First-principles data

Task: estimate the r2SCAN+rVV10 result for the initially bare (110) surface of rutile TiO₂ after exchanging 3.5 oxygen atoms per square nanometer for 2 chlorine atoms apiece (1.15 nm² cell) (remark: sensitive to the slab's thickness).
Answer: mean Bader charge per added chlorine atom bonded to 1 Ti -0.50 e and mean length of the Cl-Ti bonds formed by added Cl with Ti coordination number 1 2.216 Å

Task: estimate the r2SCAN+rVV10 result for polar orthorhombic (Pca21) HfO2 with Zr on 50% of the cation sites, with the dopants filling adjacent cation planes in turn, normal to the polar phase's a axis (stress-free, Hf16Zr16O64 cell) (remark: not checked against measurements).
Answer: average high-frequency dielectric constant ε∞ 4.90

Q: What does r2SCAN+rVV10 give for the reaction Al(HCOO)* + F* + HCOOH(g) → Al(HCOO)2* + HF(g) at the added Al atom (originally bonded to 5 F) on α-AlF₃(011̄2) with an added AlF₃ monomer (1.92 nm² cell) (remark: not checked against measurements; a state may be metastable)?
A: The ΔE_uptake of the ligand is -0.86 eV.

Q: What does PBEsol give for Lu2Cu2In [P4/mbm] (r2SCAN structure)?
A: The (ρ₀λ)_a, constant mean free path is 16.1 ×10⁻¹⁶ Ω m², the (ρ₀λ)_c, constant mean free path is 8.28 ×10⁻¹⁶ Ω m² and the product of bulk resistivity and electron mean free path ρ0λ (constant λ, conductivity averaged over directions) is 12.3 ×10⁻¹⁶ Ω m².

Task: estimate the PBEsol on rescaled r2SCAN geometries (VASP) result for Ti on Si's site at the triple Shockley stacking fault (5,3) on (0001) in C1 Si1 [P6₃mc, #186] (4H polytype, Zhdanov numbers counted towards the Si face, charge 0) (remark: not checked against measurements).
Answer: E_seg (site nearest the SF plane vs. bulk k site, negative = bound) 0.055 eV and segregation energy at the most favorable site near the fault (relative to the bulk cubic site, negative if bound) 0.009 eV

Task: estimate the r²SCAN result for an interstitial O2 molecule in amorphous In-Ga-Zn oxide (In:Ga:Zn = 1:3:2) (at a site beside a void where it rests at charge 0 as a triplet O2 molecule, with O bonded to no metal, and O bonded to no metal, Fermi level at the conduction band minimum, against O2 gas) (remark: a learned potential made the glass; not checked against measurements, and a related check on crystals missed; without dispersion; one site in one model).
Answer: formation energy in charge state 0 0.45 eV, formation energy in charge state -1 -0.08 eV and formation energy in charge state -2 -0.59 eV

Q: What does rev-vdW-DF2 give for SiF2CH3 adsorbed on Si-terminated IrSi(011) (axes b < a < c) (remark: this method missed its lab check; some starts fell apart, so it may be short-lived)?
A: The reaction energy of formation from gaseous CH₄, SiH₄, HF and H₂ is -3.62 eV.

Q: What does r2SCAN+rVV10 on rescaled PBEsol geometries give for the (2 2 -1) surface of Si2 W1 (C11b structure, unreconstructed, vicinal to (110), second lowest-energy edge termination in PBEsol at midway chemical potentials, whose least coordinated atom is Si with 5 neighbours, stoichiometric) (remark: not checked against measurements)?
A: The surface energy σ is 2.8 J m-2.

Task: estimate the scalar-relativistic r2SCAN result for the yttrium–barium neutral-atom pair in isolation (lowest electronic state found, spin-unrestricted).
Answer: mean-square total spin ⟨S²⟩ at a distance of 2.4 Å 3.78, mean-square total spin ⟨S²⟩ at a distance of 2.6 Å 3.84 and mean-square total spin ⟨S²⟩ at a distance of 2.8 Å 3.92

Task: estimate the r²SCAN result for vacancy-assisted silver migration in Al1 Ru1 [Pm3̄m, #221] (on Al's site, paired with a vacancy of Al) (remark: not checked against measurements; a structure wasn't relaxed in its final electronic state; a lower, disordered structure isn't counted; the vacancy wasn't relaxed in its final electronic state).
Answer: binding energy of the solute–vacancy pair (positive values mean binding) 0.45 eV

Q: What does optB88-vdW//rev-vdW-DF2 give for the reaction ScCp2Cl* → Sc(cyclo[CCHCHCHCH])CpCl* + H* on Al/Sc-terminated Al3Sc(111) (remark: this method puts whole depositions too far uphill)?
A: The energy of reaction with all species adsorbed separately is -0.83 eV.

Task: estimate the ωB97M-V//ωB97X-D3(BJ) result for the gas-phase ion-pair formation e⁻ + Sn(hmds) → Sn⁺ + hmds⁻ + e⁻ (hmds: bis(trimethylsilyl)amido) (remark: not checked against measurements).
Answer: thermochemical threshold at 0 K 7.65 eV

Q: What does HSE06 on r2SCAN geometries give for N on As's site at the As core of the Lomer edge dislocation in As1 Ga1 [F4̄3m, #216] (Burgers vector 1/2⟨110⟩, line along ⟨110⟩, glide plane (001), core structure: 5/7 ring, one defect per 16.0 Å of line) (remark: the same calculation in r2SCAN missed its lab check in Si; the crystal between the cell's cores is strongly sheared)?
A: The defect–dislocation binding energy for q = 0, positive for attraction is 1.80 eV.

Q: What does LAK on r2SCAN geometries give for an In atom (bonded to 4 O; 2.56 Å from the defect) at interstitial H (charge -1; as a hydroxyl; nearest metals Zn at 2.3 Å, In at 2.6 Å, In at 2.7 Å, In at 2.8 Å and Ga at 2.9 Å) in low-density non-crystalline InGaZnO₄ (mass density 4.75 g/cm³) (remark: such values missed their lab check, which had only other elements; a learned potential made the glass; metals trap two of the electrons, and in HSE06 such forms are almost never as stable as charge +1; includes a lasting rearrangement of the glass; the sign means little, as η is near 1)?
A: The ¹¹⁵In quadrupolar coupling constant C_Q is -302 MHz.

Task: estimate the r²SCAN result for polar orthorhombic HfO₂ (space group 29) with cation-site Y at 6.25% and compensating O vacancies on 1.56% of the O sublattice ((001) film at +2% biaxial strain, one quasi-random Hf30Y2O63 cell, single domain, axis 1 the long one and 3 along the polarization as counted from fluorite) (remark: not checked against measurements).
Answer: piezoelectric coefficient e33 -2.02 C/m2, piezoelectric coefficient e31 -3.43 C/m2, piezoelectric coefficient e32 -1.91 C/m2, piezoelectric coefficient e15 -0.68 C/m2 and piezoelectric coefficient e24 0.34 C/m2

Q: What does optB88-vdW on rev-vdW-DF2 geometries give for an ordered monolayer of the phosphonic acid C6H7O3P (R-PO(OH)2 → RPO3* + H2, R = phenyl) on pristine Ru(0001) (3.17 molecules per nm², 1 per cell) (remark: not checked against measurements; noisy by about 0.05 eV)?
A: The φ (uncoated substrate) is 5.32 eV.